DFT results

[r2SCAN+U] Al2NiGeO6 in R3: D_calc = 5.19 g cm⁻³
[DFT (r2SCAN)] Pt10As3Te17 in Pm, no spin: D_calc = 9.66 g cm⁻³, cohesion energy = 3.87 eV atom⁻¹, DOS at E_F = 0.22 per eV per atom
[r2SCAN+rVV10] Cd3Hg2Se3S2 in C222: D_calc = 6.34 g cm⁻³, formation energy with respect to competing phases = 34 meV per atom, cohesion energy = 2.50 eV atom⁻¹
[r2SCAN+rVV10] MoBi23As7Te24Se in Cm: D_calc = 7.63 g cm⁻³, formation energy with respect to competing phases = 104 meV per atom, cohesion energy = 2.78 eV atom⁻¹, DOS at E_F = 0.15 per eV per atom
[DFT (r2SCAN)] KScC2O6 in R-3c: D_calc = 2.64 g cm⁻³, formation energy with respect to competing phases = -98 meV per atom, cohesion energy = 5.98 eV atom⁻¹
[r2SCAN+rVV10] Pt14Te13 (platinum telluride) in R3: D_calc = 11.50 g cm⁻³, cohesion energy = 4.67 eV atom⁻¹, DOS at E_F = 0.47 per eV per atom
[DFT (r2SCAN)] Al5Ru12Zr9Cs2Sb2 in P-4m2: D_calc = 7.46 g cm⁻³, formation energy with respect to competing phases = 48 meV per atom, cohesion energy = 5.74 eV atom⁻¹, DOS at E_F = 0.66 per eV per atom
[DFT (r2SCAN)] Pa3SbN4 in P4/mmm: D_calc = 10.62 g cm⁻³, formation energy with respect to competing phases = -91 meV per atom, cohesion energy = 6.97 eV atom⁻¹
[DFT (r2SCAN)] KAu5 intermetallic in P6/mmm: D_calc = 13.25 g cm⁻³, formation energy with respect to competing phases = -43 meV per atom, cohesion energy = 3.24 eV atom⁻¹, DOS at E_F = 0.22 per eV per atom
[DFT (r2SCAN)] Ca2HfZrO6 (calcium hafnium zirconium oxide) in R3: D_calc = 5.65 g cm⁻³, formation energy with respect to competing phases = 15 meV per atom, cohesion energy = 6.94 eV atom⁻¹
[DFT (r2SCAN)] scheelite-type TaNdO4: D_calc = 7.97 g cm⁻³, formation energy with respect to competing phases = 12 meV per atom
[DFT (r2SCAN)] CrRe3N2 in P-6m2, no spin: D_calc = 16.29 g cm⁻³, cohesion energy = 6.16 eV atom⁻¹, DOS at E_F = 0.56 per eV per atom
[DFT (r2SCAN)] Na9Ir8O24 (sodium iridium oxide) in R-3: D_calc = 6.96 g cm⁻³, formation energy with respect to competing phases = 23 meV per atom
[r2SCAN+rVV10] CdGa2Se4 (cadmium gallium selenide) in C2221: D_calc = 5.17 g cm⁻³, formation energy with respect to competing phases = 57 meV per atom, cohesion energy = 3.28 eV atom⁻¹; vs measured: CdGa2Se4 (defect chalcopyrite, I-4): density 5.32 g/cm³
[DFT (r2SCAN)] Sb4B3N3 in P321: D_calc = 4.14 g cm⁻³, cohesion energy = 5.08 eV atom⁻¹
[r2SCAN+rVV10] BaMgGa2 intermetallic in I41/amd: D_calc = 4.05 g cm⁻³, formation energy with respect to competing phases = 268 meV per atom, cohesion energy = 2.72 eV atom⁻¹, DOS at E_F = 0.37 per eV per atom
[r2SCAN+rVV10] Mn4SnBi3 intermetallic in P63/mmc: D_calc = 8.72 g cm⁻³, formation energy with respect to competing phases = 22 meV per atom, cohesion energy = 3.16 eV atom⁻¹, DOS at E_F = 0.32 per eV per atom
[r2SCAN+rVV10] Y2Sn3Te6 (yttrium tin telluride) in C2/m: D_calc = 5.78 g cm⁻³, formation energy with respect to competing phases = 46 meV per atom, cohesion energy = 3.95 eV atom⁻¹
[DFT (r2SCAN)] Li4Tm3Sb2 (lithium thulium antimonide) in P-62m: D_calc = 5.55 g cm⁻³, formation energy with respect to competing phases = 366 meV per atom
[r2SCAN+rVV10] Ba3Ag4 intermetallic in C2/m: D_calc = 6.13 g cm⁻³, formation energy with respect to competing phases = 9 meV per atom, cohesion energy = 3.01 eV atom⁻¹, DOS at E_F = 0.65 per eV per atom
[BEEF-vdW] MgIr2Si (magnesium iridium silicide) in Fm-3m: D_calc = 13.14 g cm⁻³, DOS at E_F = 0.28 per eV per atom
[DFT (r2SCAN)] RbSc4Zr3N8 (rubidium scandium zirconium nitride) in P63/mmc: D_calc = 5.32 g cm⁻³, formation energy with respect to competing phases = 18 meV per atom, cohesion energy = 6.41 eV atom⁻¹, DOS at E_F = 0.08 per eV per atom
[optB86b-vdW] Ba3As2S6 in R3c: D_calc = 4.15 g cm⁻³, formation energy with respect to competing phases = 8 meV per atom
[DFT (r2SCAN)] TaSc4C4Br in R-3m: D_calc = 5.82 g cm⁻³, formation energy with respect to competing phases = 45 meV per atom, cohesion energy = 6.51 eV atom⁻¹, DOS at E_F = 0.15 per eV per atom